C1 Fe2 Ge2 La2 (C2/m) by DFT-r2SCAN (remark: metallic, and in good metals electrons carry most of the heat) -> bulk modulus divided by modulus of rigidity 1.63, longitudinal wave speed cL 4.67 km/s, transverse sound velocity 2.71 km/s, mean acoustic wave velocity 3.01 km/s, Debye temperature (ΘD) 335 K, theoretical minimum κL 0.79 W/(m·K)
Ca2 Ge2 Pt3 (C2/m) by DFT-r2SCAN (remark: metallic, and in good metals electrons carry most of the heat) -> bulk modulus divided by modulus of rigidity 2.38, longitudinal wave speed cL 3.78 km/s, transverse sound velocity 1.96 km/s, mean acoustic wave velocity 2.19 km/s, Debye temperature (ΘD) 244 K, theoretical minimum κL 0.60 W/(m·K)
Ga2 Ta1 Zn1 (I-4m2) by DFT-r2SCAN -> atomic volume 15 Å3/atom
C13H12Cl2O6Zn (P-1) by r²SCAN+rVV10 -> average electron effective mass 5.80 m_e
LiCaPdF6 (P42nm) by DFT-r2SCAN -> local magnetic moment on Pd 0.61 μ_B
I6 Pd1 Tc1 (C2/m) by r²SCAN+rVV10 -> atomic volume 34 Å3/atom
B1 Co2 Ru1 Sc1 (P4/mmm) by DFT-r2SCAN -> B 2p PDOS per atom integrated over occupied states 2.7, EF-referenced center of mass of the occupied B 2p partial DOS -4.17 eV
La8RhGe5 (I-4) by DFT-r2SCAN -> Ge 4s PDOS per atom integrated over occupied states 1.4, EF-referenced center of mass of the occupied Ge 4s partial DOS -7.54 eV, Ge 4p PDOS per atom integrated over occupied states 3.0, EF-referenced center of mass of the occupied Ge 4p partial DOS -1.34 eV
Co1 Cr2 Ir5 (Amm2) by DFT-r2SCAN -> bulk modulus B0 247 GPa
Na2HgTe2 (Ibam) by r²SCAN+rVV10 -> electron effective mass along the c axis 0.30 m_e, electron effective mass along [010] 0.36 m_e, electron effective mass along the a axis 0.36 m_e
Au7 In2 Sb2 Zn1 (I4/mmm) by DFT-r2SCAN -> ħω_p 5.79 eV, root-mean-square Fermi velocity 8.55 ×10⁵ m/s, λ × ρ0 14.3 ×10⁻¹⁶ Ω m², minimum plasma energy ħω_p 3.04 eV, maximum plasma energy ħω_p 6.76 eV, product of resistivity and electron mean free path along the most favourable axis 10.7 ×10⁻¹⁶ Ω m²
BiBr3 (C2/m) by r²SCAN+rVV10 -> effective mass of holes in a direction inclined at 5° to [101] 1.3 m_e, hole effective mass along [010] 2.7 m_e, effective mass of holes in a direction inclined at 2° to [10−1] 3.1 m_e
Bi2 In1 Zr2 (P4/mbm) by r²SCAN+rVV10 -> ħω_p 2.58 eV, root-mean-square Fermi velocity 3.40 ×10⁵ m/s, λ × ρ0 26.6 ×10⁻¹⁶ Ω m², minimum plasma energy ħω_p 2.39 eV, maximum plasma energy ħω_p 2.93 eV, product of resistivity and electron mean free path along the most favourable axis 19.5 ×10⁻¹⁶ Ω m²
Ga8 Ru3 Y3 (Immm) by DFT-r2SCAN -> 450 nm reflectance 47 %, 550 nm reflectance 48 %, 633 nm reflectance 52 %, 650 nm reflectance 53 %
enargite Cu3AsS4 by DFT-r2SCAN -> electric field gradient (EFG) Vzz at arsenic nuclei 0.63 ×10²¹ V/m², quadrupole asymmetry parameter for arsenic 0.56, magnitude of the As quadrupole coupling constant 4.76 MHz, max. NQR freq. (As) 2.50 MHz
Ag1 O8 Sc1 Se2 (C2/m) by GW (G0W0@r²SCAN) -> Z_VBM 0.77, Z(CBM) 0.82